MoSi2 deposition via MoBr4(g) + 6 SiH2I2(g) → MoSi2(s) + SiBr4(g) + 3 SiI4(g) + 6 H2(g) / RPBE//rev-vdW-DF2 (remark: this method missed its lab check, putting depositions too far uphill) / electronic energy change of the reaction, ΔE -2.60 eV / thermodynamic driving force as ΔG of reaction at 200 °C, each gas at 1 bar -3.43 eV / thermodynamic driving force as ΔG of reaction at 300 °C, each gas at 1 bar -3.56 eV / thermodynamic driving force as ΔG of reaction at 400 °C, each gas at 1 bar -3.71 eV
reaction 2 NiCp2(g) + 3/2 [AlCl3]2(g) + 13/2 H2(g) → Ni2Al3(s) + 4 CpH(g) + 9 HCl(g) / optB88-vdW//rev-vdW-DF2 (remark: this method missed its lab check, putting depositions too far uphill) / electronic energy change of the reaction, ΔE 6.72 eV / thermodynamic driving force as ΔG of reaction at 200 °C, each gas at 1 bar 4.64 eV / thermodynamic driving force as ΔG of reaction at 300 °C, each gas at 1 bar 4.15 eV / thermodynamic driving force as ΔG of reaction at 400 °C, each gas at 1 bar 3.69 eV
the reaction NiCp2(g) + 10 O2(g) → Ni(s) + 10 CO2(g) + 5 H2(g) / rev-vdW-DF2 (remark: this method missed its lab check, putting depositions too far uphill) / electronic energy change of the reaction, ΔE -41.59 eV / thermodynamic driving force as ΔG of reaction at 200 °C, each gas at 1 bar -44.02 eV / thermodynamic driving force as ΔG of reaction at 300 °C, each gas at 1 bar -44.41 eV / thermodynamic driving force as ΔG of reaction at 400 °C, each gas at 1 bar -44.82 eV
reaction Cu(hfac)(cod)(g) + 3/2 Al(CH3)2Cl(g) + 7/3 H2(g) → CuAl(s) + 1/2 AlCl3(g) + cod(g) + 7/3 C2H2(g) + 2 CO(g) + 4/3 CH3(g) + 6 HF(g), cod: 1,5-cyclooctadiene, hfac: hexafluoroacetylacetonate / rev-vdW-DF2 (remark: this method missed its lab check, putting depositions too far uphill) / electronic energy change of the reaction, ΔE 7.37 eV / thermodynamic driving force as ΔG of reaction at 200 °C, each gas at 1 bar 0.96 eV / thermodynamic driving force as ΔG of reaction at 300 °C, each gas at 1 bar -0.32 eV / thermodynamic driving force as ΔG of reaction at 400 °C, each gas at 1 bar -1.58 eV